| Crystal | Case | Method | Remark | Bader charge on the reacting Al atom in the transition state [e] | Bader charge on the reacting S atom in the transition state [e] |
|---|---|---|---|---|---|
| amorphous Al2O3 with 7.2 OH per nm² | reaction C6H5S* + H2 → PhSH + H* at a full inhibitor layer of benzenethiol (bound by PhSH + OH* → C6H5S* + H2O; 2.7 per nm²), 1.11 nm² cell | r2SCAN+rVV10 | one patch of a glass that a learned potential made; the reference surface relaxed to a lower form; the slab has a lower form | 2.56 | -0.33 |